Calculated properties

Ni2TaSi2 [I4/mmm] / mBEEF / mean density of states in a window of roughly ±0.2 eV centred on EF 0.439 states/eV per atom